Calculated properties

We ran DFT (PBEsol) on SnLi2S3 (Imm2) (remark: without LO-TO splitting) and found that its maximum zone-center phonon frequency (no LO-TO splitting) is 395 1/cm.
We ran B1WC on InCuO2 (Pna2_1) and found that its computed bandgap energy is 1.05 eV.